Calculated properties

bare m-HfO₂(001) surface, O atom (bonded to C and Si, and to Hf of the surface) of intact adsorbed Si(OEt)4, θ = 0.95 nm⁻² by r²SCAN on r²SCAN+rVV10 geometries (remark: the surface is metastable, as it has a lower form; partly dissociated, with a bond stretched by over 18%; at best metastable, as a reacted form is lower) → Bader charge of O (ground state) -1.35 e, Bader charge of O (with the core hole, counting its charge) -0.80 e, adsorbate's gain of Bader electrons with the core hole (which overstates the charge transfer) 0.20
hydroxylated m-ZrO₂(001) at a bridging OH coverage of 7.5 nm⁻², O atom (in C4H10AlO; bonded to C and Al, and to Zr of the surface) of the adsorbed product of the step O-H* + AlMe2(OiPr) → O-AlMe(OiPr)* + CH4, θ = 0.93 nm⁻² by r²SCAN on r²SCAN+rVV10 geometries (remark: the product may have lower forms) → Bader charge of O (ground state) -1.35 e, Bader charge of O (with the core hole, counting its charge) -0.80 e, adsorbate's gain of Bader electrons with the core hole (which overstates the charge transfer) 0.19